compound, case, theory, remark, O 1s XPS binding energy shift (initial-state approximation) referenced to the mean of all O sites in the defect-free film [eV], initial-state ΔBE(O 1s) vs. the same atom without the defect [eV]
"amorphous mixed oxide of indium, gallium and zinc in the atomic proportions 2:1:3", "O atom (bonded to 1 In and 3 Zn; 2.51 Å from the defect) at an O vacancy holding one H (charge -1; as H on metal; the missing O was bonded to 1 In and 2 Zn; nearest metals Zn at 1.2 Å, In at 1.8 Å, Zn at 2.0 Å, Zn at 3.2 Å and Zn at 3.3 Å)", r2SCAN, "not checked against measurements; a learned potential made the glass; it may ionize in a larger cell; metals trap two of the electrons, and in HSE06 such forms are almost never as stable as charge +1; without the cell's charged background, about 0.2 eV higher per unit of positive charge; with the core hole its sign may differ", -0.29, -0.17